According to PET-MAD-S 1.6 (machine-learned potential), Mg$_3$SnSe$_2$Te$_2$ in R3m has an average volume per atom of 25 A^3/atom.